DFT results

| Formula | Symmetry | Case | Method | Remark | Result |
|---|---|---|---|---|---|
| diamond-cubic germanium | - | B-Si pair (B(Ge)–Si(Ge)), at the measured lattice, charge -1, atom: B with 1 Si at 2.08 Å and 3 Ge at 2.15 to 2.16 Å, part of the defect | HSE06 ΔSCF on r²SCAN geometries | such values missed their lab check, which had only other elements; one k-point can split like atoms by about 0.3 eV | B 1s core-level binding energy shift relative to substitutional B on the Ge site in charge state -1 -0.09 eV |
| diamond cubic elemental silicon | #227 | B-Cu pair (B(Si)–Cuᵢ), charge 0, atom: B with 4 Si at 2.06 to 2.16 Å and 1 Cu at 2.10 Å, part of the defect | r²SCAN ΔSCF | such values missed their lab check, which had only other elements; one k-point can split like atoms by about 0.3 eV | B 1s core-level binding energy shift relative to substitutional B on the Si site in charge state -1 0.85 eV; B 1s BE shift due to initial-state effects, relative to the B-on-Si defect at q = -1 0.90 eV; final-state screening term in ΔEB(B 1s) relative to B_Si(q = -1) -0.05 eV |
| BN | F-43m | C on B's site, charge +1, atom: B with 4 N at 1.55 to 1.60 Å, 2.6 Å from the defect | r²SCAN ΔSCF | such values missed their lab check, which had only other elements | B 1s XPS chemical shift relative to the defect-free host 0.80 eV; initial-state B 1s binding-energy shift with respect to the pristine crystal 0.80 eV; screening contribution to the B 1s binding-energy shift with respect to the pristine crystal 0.00 eV |
| 4H-carborundum | #186 | B-H pair (B(Si)–Hᵢ), 4H polytype, charge 0, on the Si site with 4 C at 1.89 to 1.90 Å, atom: B with 3 C at 1.65 Å, part of the defect | HSE06 ΔSCF on r²SCAN geometries | such values missed their lab check, which had only other elements | B 1s core-level binding energy shift relative to substitutional B on the Si site in charge state -1 1.18 eV |
| α-quartz SiO2 | P3221 | B on Si's site next to Sn on Si's site, charge -1, atom: B with 4 O at 1.46 to 1.48 Å, part of the defect | PBEsol ΔSCF on r²SCAN geometries | such values missed their lab check, which had only other elements | B 1s core-level binding energy shift relative to substitutional B on the Si site in charge state -1 -0.19 eV |
| bare NiSi(010), in the setting Pnma, whose b is the shortest axis | - | B atom (in B2H5; bonded to 4 H and B) of reacted B2H6 (split into B2H5 (on Ni and Si) and H (on Si)), coverage 0.89 per nm² | r²SCAN ΔSCF on r²SCAN+rVV10 geometries | not checked against measurements; the thin slab distorts; the surface is metastable, as it has a lower form; other products may be lower | B 1s CLS (reference: B bonded to 4 H and B in B₂H₆ gas, adsorbate-free surface WF added) -2.84 eV; initial-state contribution to the B 1s core-level shift relative to B bonded to 4 H and B in gas-phase B₂H₆ (work function of the adsorbate-free surface added) 0.22 eV; core-hole screening contribution to the B 1s XPS shift from B coordinated to 4 H and B in B₂H₆ vapor with the pre-adsorption surface work function added -3.06 eV |
| magnesia (MgO) | #225 | B-H pair (B(Mg)–Hᵢ), charge 0, atom: B with 1 H at 1.14 Å, 3 O at 1.56 Å and 3 Mg at 2.51 Å, part of the defect | r²SCAN ΔSCF | such values missed their lab check, which had only other elements | B 1s core-level binding energy shift relative to substitutional B on the Mg site in charge state +1 -3.03 eV; B 1s BE shift due to initial-state effects, relative to the B-on-Mg defect at q = +1 -2.67 eV; final-state screening term in ΔEB(B 1s) relative to B_Mg(q = +1) -0.36 eV |
| bare β-Si3N4(0001) | - | B atom (in BCl2; bonded to 2 Cl, and to N of the surface) of reacted BCl3 (split into BCl2 (on N and Si) and Cl (on Si)), coverage 0.67 per nm² | r²SCAN ΔSCF on r²SCAN+rVV10 geometries | not checked against measurements; the surface is metastable, as it has a lower form; other products may be lower; less sure, as electrons probably drifted into a level that the hole pulls down | ΔEB(B 1s) relative to B bound to 3 Cl in BCl₃(g) -1.28 eV; final-state relaxation contribution to the B 1s chemical shift from boron bonded to 3 chlorine atoms in the free BCl₃ molecule -1.64 eV |
| Mo(110), with half a layer of O in threefold hollows (2×1) | - | B atom (bonded to 3 F, and to O of the surface) of intact adsorbed BF3, coverage 0.89 per nm² | RPBE ΔSCF on r²SCAN+rVV10 geometries | not checked against measurements | B 1s binding energy shift relative to B bonded to 3 F in gas-phase BF₃, with the work function of the adsorbate-free surface added -4.10 eV |
| bare Ir(111) slab | - | B atom (in B2H3; bonded to 2 H and B, and to 2 Ir of the surface; one of 2 alike) of reacted B2H6 (split into B2H3 (on Ir) and 3 × H (on Ir)), surface concentration Γ = 0.98 nm⁻² | PBEsol ΔSCF on r²SCAN+rVV10 geometries | not checked against measurements; other products may be lower | B 1s CLS (reference: B bonded to 4 H and B in B₂H₆ gas, adsorbate-free surface WF added) -2.44 eV |
| hydroxylated (-111) face of monoclinic-phase HfO₂ bearing 2.3 terminal and 2.3 bridging OH groups per square nanometer | - | B atom (bonded to 3 F, and to O of the surface) of intact adsorbed BF3, surface concentration Γ = 0.76 nm⁻² | HSE06 ΔSCF on r²SCAN+rVV10 geometries | not checked against measurements | ΔEB(B 1s) relative to B bound to 3 F in BF₃(g) -3.42 eV |
| sinoite (disilicon dinitride oxide) | - | B-vacancy pair (B(Si)–V(N)), charge 0, atom: B with 1 O at 1.38 Å and 2 N at 1.46 to 1.49 Å, part of the defect | PBEsol ΔSCF on r²SCAN geometries | such values missed their lab check, which had only other elements | B 1s core-level binding energy shift relative to substitutional B on the Si site in charge state -1 0.94 eV |